First-principles data

Rh2TaGe in I4/mmm; r2SCAN meta-GGA; optical dielectric constant (real part, 633 nm): 9.6; optical dielectric constant (imaginary part, 633 nm): 24
Ba4Ir2CuZn in P-6m2; r²SCAN+rVV10; optical dielectric constant (real part, 633 nm): 3.5; optical dielectric constant (imaginary part, 633 nm): 12